Calculated properties

aluminum atom replacing tin in a free-standing 1T-SnS2 monolayer / dielectric-dependent range-separated hybrid r²SCAN (remark: such values missed their lab check) / (+/-) transition level above the valence band 1.49 eV / (+/-) transition level below the conduction band 2.09 eV / ε(+1/-1) − E_vac -6.53 eV
rock-salt MgO, B-on-Mg substitution complexed with a B-on-Mg substitution (B_Mg–B_Mg), global-minimum configuration found for each charge state / DFT-HSE06 (remark: not checked against measurements) / (2+/0) transition level above the valence band 3.71 eV / shift per unit pressure of the (+2/0) defect level measured from the valence band edge, ET − EV -12 meV/GPa / rate of change with pressure of EC − ET for the (+2/0) level 76 meV/GPa
β-Si3N4 [P63/m], P on Si's site, in its lowest form at each charge / DD-r²SCAN (remark: not checked against measurements) / (+/-) transition level above the valence band 4.64 eV / shift per unit pressure of the (+1/-1) defect level measured from the valence band edge, ET − EV 16 meV/GPa / rate of change with pressure of EC − ET for the (+1/-1) level -2 meV/GPa
tellurium atom replacing sulfur in a free-standing 1T-PtS2 monolayer / r²SCAN+rVV10 with spin–orbit coupling (remark: such values missed their lab check) / (+/0) donor level above the valence band -0.29 eV / (+/0) donor level below the conduction band 2.30 eV / ε(+1/0) − E_vac -6.89 eV / (0/-) acceptor level above the valence band 2.32 eV / (0/-) acceptor level below the conduction band -0.30 eV / ε(0/-1) − E_vac -4.28 eV